At the rVV10 level, a two-dimensional crystal of rhombohedral tungsten(IV) telluride [R3m] (3-layer) (remark: doubtful) shows an electron affinity of 3.9 eV.

According to HSE06@PBE, monoclinic AlBN2 (010) [Cm] (5.3 Å thick film) has an electron affinity of 2.7 eV.

At the GGA-PBEsol level, rhombohedral Al2CTe (11-20) [R3m] (7.3 Å thick film) shows an electron affinity of 3.9 eV.

At the GGA-PBEsol level, monoclinic Al3PAsSb (010) [Cm] (4.1 Å thick film) shows an electron affinity of 3.8 eV.